Calculated properties

Crystal, Symmetry, Case, Theory, Remark, Result
GaN (gallium mononitride), -, Be_Ga–F_N complex, HSE06, -, ε(+/−) − E_v 3.07 eV; E_c − ε(+/−) 0.12 eV
Ag₃PO₄ (trisilver phosphate), C2/c, "(001) slab, half a plane of Ag termination above Ag and O, from the bulk band edges", r2SCAN, -, ionization potential (IP) 5.39 eV
Mg₂SiO₄ (dimagnesium silicate), P-3m1, "Li_Mg, Wyckoff position 3f (0.5, 0, 0.5)", r2SCAN with HSE06 band edges, further charges may be stable, "PL FWHM (300 K, electron capture, initial charge 0) 0.81 eV"
Mg₄MnSeTe₄, I-4, "(110) slab, half a plane of Te termination above Mg, from the bulk band edges", HSE06, -, conduction band minimum below the vacuum level 3.30 eV